Within r2SCAN with HSE06's shift, zinc aluminum oxide glass (Al/(Zn+Al) = 0.2) (remark: a learned potential made the glass) is found to have a refractive index n at λ = 633 nm of 1.928.
Within r2SCAN with HSE06's shift, Zn-Ga-In-O glass (cation ratio Zn:Ga:In = 70:20:10) (remark: a learned potential made the glass) is found to have a refractive index n at λ = 633 nm of 2.030.
ZnWMgOx glass (Zn:W:Mg = 75:20:5) was studied in r2SCAN with HSE06's shift (remark: a learned potential made the glass), where its refractive index n at λ = 633 nm equals 1.979.
Within r2SCAN with HSE06's shift, SiBLaOx glass (Si:B:La = 68:17:15) (remark: a learned potential made the glass) is found to have a refractive index n at λ = 633 nm of 1.557.
ZnWGeOx glass (Zn:W:Ge = 66:20:14) was studied in r2SCAN with HSE06's shift (remark: a learned potential made the glass), where its refractive index n at λ = 633 nm equals 1.952.
Si–C–O–H glass (8 at.% Si, 35 at.% C, 7 at.% O and 50 at.% H, density 1.895 g/cm³) was studied in r2SCAN with HSE06's shift (remark: a learned potential made the glass; this method failed a lab check: refractive index), where its refractive index n at λ = 633 nm equals 1.821.
amorphous Zn54In30Si10Ga6 oxide was studied in r2SCAN with HSE06's shift (remark: a learned potential made the glass), where its refractive index n at λ = 633 nm equals 1.981.
Within r2SCAN with HSE06's shift, Si₀.₄₆C₀.₃N₀.₂₄:H glass (50 at.% H, density 2.273 g/cm³) (remark: a learned potential made the glass; this method failed a lab check: refractive index) is found to have a refractive index n at λ = 633 nm of 2.270.
Within r2SCAN with HSE06's shift, amorphous C90Si10 at 3.299 g/cm³ (remark: a learned potential made the glass; this method failed a lab check: refractive index) is found to have a refractive index n at λ = 633 nm of 2.884.
Within r2SCAN with HSE06's shift, Si₀.₅₄₉C₀.₁₁N₀.₃₄₁:H glass (9 at.% H, density 2.604 g/cm³) (remark: a learned potential made the glass; this method failed a lab check: refractive index) is found to have a refractive index n at λ = 633 nm of 2.791.
ZnGeInOx glass (Zn:Ge:In = 55:30:15) was studied in r2SCAN with HSE06's shift (remark: a learned potential made the glass), where its refractive index n at λ = 633 nm equals 1.925.
Si₀.₄₁₈C₀.₃₆₄N₀.₂₁₈:H glass (45 at.% H, density 2.368 g/cm³) was studied in r2SCAN with HSE06's shift (remark: a learned potential made the glass; this method failed a lab check: refractive index), where its refractive index n at λ = 633 nm equals 2.272.
Within r2SCAN with HSE06's shift, B₃H₂ glass (density 1.435 g/cm³) (remark: a learned potential made the glass; this method failed a lab check: refractive index) is found to have a refractive index n at λ = 633 nm of 2.231.
ZnGeSnOx glass (Zn:Ge:Sn = 61:30:9) was studied in r2SCAN with HSE06's shift (remark: a learned potential made the glass), where its refractive index n at λ = 633 nm equals 1.928.
Si₀.₃₇₂C₀.₆₂₈:H glass (6 at.% H, density 2.712 g/cm³) was studied in r2SCAN with HSE06's shift (remark: a learned potential made the glass; this method failed a lab check: refractive index), where its refractive index n at λ = 633 nm equals 2.918.
Within r2SCAN with HSE06's shift, SiLaBOx glass (Si:La:B = 59:35:6) (remark: a learned potential made the glass) is found to have a refractive index n at λ = 633 nm of 1.708.
zinc tungsten oxide glass (W/(Zn+W) = 0.2) was studied in r2SCAN with HSE06's shift (remark: a learned potential made the glass), where its refractive index n at λ = 633 nm equals 2.001.
Within r2SCAN with HSE06's shift, ZnSiOx glass (Zn:Si = 70:30) (remark: a learned potential made the glass) is found to have a refractive index n at λ = 633 nm of 1.781.
Si₀.₃₆₄C₀.₆₃₆:H glass (45 at.% H, density 2.298 g/cm³) was studied in r2SCAN with HSE06's shift (remark: a learned potential made the glass; this method failed a lab check: refractive index), where its refractive index n at λ = 633 nm equals 2.231.
amorphous N50Si43O7 at 2.838 g/cm³ was studied in r2SCAN with HSE06's shift (remark: a learned potential made the glass; this method failed a lab check: refractive index), where its refractive index n at λ = 633 nm equals 2.040.
Si₀.₄₄₁B₀.₁₀₃N₀.₄₅₆:H glass (32 at.% H, density 2.419 g/cm³) was studied in r2SCAN with HSE06's shift (remark: a learned potential made the glass; this method failed a lab check: refractive index), where its refractive index n at λ = 633 nm equals 2.124.
Within r2SCAN with HSE06's shift, (Ga₀.₅₂In₀.₄₈)₂O₃ glass (remark: a learned potential made the glass) is found to have a refractive index n at λ = 633 nm of 2.005.
amorphous B44N41H8C7 at 2.928 g/cm³ was studied in r2SCAN with HSE06's shift (remark: a learned potential made the glass; this method failed a lab check: refractive index), where its refractive index n at λ = 633 nm equals 2.226.
Si-La-O-N glass (cation ratio Si:La = 80:20, N/(N+O) = 0.2) was studied in r2SCAN with HSE06's shift (remark: a learned potential made the glass), where its refractive index n at λ = 633 nm equals 1.726.
GaMgZnGeOx glass (Ga:Mg:Zn:Ge = 52:25:15:8) was studied in r2SCAN with HSE06's shift (remark: a learned potential made the glass), where its refractive index n at λ = 633 nm equals 1.860.
amorphous Zn72Mg15Sn13 oxide was studied in r2SCAN with HSE06's shift (remark: a learned potential made the glass), where its refractive index n at λ = 633 nm equals 2.015.
Within r2SCAN with HSE06's shift, ZnGaGeOx glass (Zn:Ga:Ge = 50:26:24) (remark: a learned potential made the glass) is found to have a refractive index n at λ = 633 nm of 1.899.
Within r2SCAN with HSE06's shift, amorphous Zn71Si19Sn10 oxide (remark: a learned potential made the glass) is found to have a refractive index n at λ = 633 nm of 1.880.
Within r2SCAN with HSE06's shift, ZnWGeOx glass (Zn:W:Ge = 67:20:13) (remark: a learned potential made the glass) is found to have a refractive index n at λ = 633 nm of 1.969.
Within r2SCAN with HSE06's shift, amorphous H48C26Si16O10 at 2.083 g/cm³ (remark: a learned potential made the glass; this method failed a lab check: refractive index) is found to have a refractive index n at λ = 633 nm of 1.900.
BN glass (atomic ratio B:N = 60:40, density 2.518 g/cm³) was studied in r2SCAN with HSE06's shift (remark: a learned potential made the glass; this method failed a lab check: refractive index), where its refractive index n at λ = 633 nm equals 2.533.
amorphous H48Si30N22 at 2.353 g/cm³ was studied in r2SCAN with HSE06's shift (remark: a learned potential made the glass; this method failed a lab check: refractive index), where its refractive index n at λ = 633 nm equals 2.124.